Calculated properties

Formula, System, Functional, Remark, Initial-state Al 2p binding-energy shift from the perfect crystal (one atom 2.7 Å from the defect's centre) [eV], Initial-state Al 2p binding-energy shift from the perfect crystal (one atom 2.8 Å from the defect's centre) [eV], Initial-state Al 2p binding-energy shift from the perfect crystal (mean over 2 atoms 3.6 Å from the defect's centre) [eV]
sapphire (Al2O3), "Ga-Ca pair (Ga_Al–Ca_Al), net charge -1 e", r2SCAN, "such values missed their lab check, which had only other elements", -0.52, -0.60, -0.26